First-principles data

With r²SCAN+D3(BJ), we obtain for Sr₃CaPd₄Cu₂Ge₆ [Cm, no. 8] (remark: doubtful: it includes the strain energy of another functional's geometry) an energy relative to the composition-weighted average of Ca₂Pd₂CuGe₃ and Sr₂Pd₂CuGe₃ in their Amm2 forms of 1.492 meV atom⁻¹.

Calculations on SrCaPd₂CuGe₃ [P1, no. 1] with r²SCAN+D3(BJ) (remark: doubtful: it includes the strain energy of another functional's geometry) yield an energy relative to the composition-weighted average of Ca₂Pd₂CuGe₃ and Sr₂Pd₂CuGe₃ in their Amm2 forms of 6.753 meV atom⁻¹.